Simulation summary

r2SCAN predicts that Mn<sub>4</sub>Fe<sub>3</sub> (#139) has a G-modulus of 55 GPa and a modulus of elasticity in tension of 138 GPa. r2SCAN gives MnFe<sub>3</sub>Al<sub>8</sub> (#123) a G-modulus of 113.3 GPa and a modulus of elasticity in tension of 271 GPa. r²SCAN+U predicts that LiCuMg<sub>3</sub>Ni<sub>3</sub>O<sub>8</sub> (#12) has a G-modulus of 94 GPa and a modulus of elasticity in tension of 239 GPa. r²SCAN+U predicts that LiAlV<sub>2</sub>O<sub>4</sub> (#10) has a G-modulus of 126 GPa and a modulus of elasticity in tension of 305 GPa. r²SCAN+rVV10 predicts that Sb2B3N3Te2S (P321) has a G-modulus of 30 GPa and a modulus of elasticity in tension of 77 GPa. r2SCAN predicts that RbSc<sub>3</sub>In<sub>3</sub>(NO<sub>2</sub>)F<sub>20</sub> (#2) has a G-modulus of 19 GPa and a modulus of elasticity in tension of 43 GPa. r²SCAN+U predicts that SrMn<sub>7</sub>O<sub>8</sub> (#156) has a G-modulus of 22 GPa and a modulus of elasticity in tension of 62 GPa. PBEsol gives Ti15Mo6Al7 (R-3) a G-modulus of 48.7 GPa and a modulus of elasticity in tension of 132 GPa.